DFT results

compound	space group	case	method	remark	result
OCH3-functionalized (101) face of α-cristobalite SiO2 (4.9 groups/nm²)	-	band of the umbrella of CH3 bonded to O (mixed with the antisymmetric deformation of CH3 bonded to O; 8 modes per cell), 1.6 nm² cell	DFT (PBEsol)	such values missed their lab check in r2SCAN+rVV10	harmonic wavenumber (intensity-weighted mean) 1409 cm-1
HfO2(001) (monoclinic phase, bare surface)	-	etch step (*F)3(*O)2(*OH)HfF → the surface without it + HfF4(g) (HfF4 leaving; once the site has reacted with 4 HF), 1.06 nm² cell	rev-vdW-DF2//r2SCAN+rVV10	not checked against measurements; the surface is metastable, as it has a lower form	reaction energy (to the separated products) 2.92 eV; desorption energy of the gaseous product 2.27 eV
diamond cubic silicon	Fd-3m	carbon-vacancy complex (C_Si–Vac_Si), charge -2, C1 but nearly Cs symmetry, local vibrational mode: the highest of 2	RPBE at r2SCAN's lattice	the ground state's spin is unsure	harmonic wavenumber (64-site cell, one k-point) 766 cm-1
amorphous InGaZnO4 with a low mass density of 4.75 g cm⁻³	-	O atom (neighbours Zn at 1.86 Å (which has 4 O), In at 2.11 Å (5 O), In at 2.17 Å (3 O); 2.92 Å from the defect) at an O vacancy holding one H (charge -1; as H on metal; the missing O was bonded to 2 In, 1 Ga and 1 Zn; nearest metals Zn at 2.1 Å, Ga at 2.2 Å, In at 2.6 Å, Ga at 3.2 Å and In at 3.2 Å)	DFT (r2SCAN)	such values missed their lab check; a learned potential made the glass; it may ionize in a larger cell; metals trap two of the electrons, and in HSE06 such forms are almost never as stable as charge +1; includes a lasting rearrangement of the glass	quadrupole coupling C_Q of ¹⁷O 4.53 MHz; field-gradient asymmetry η 0.01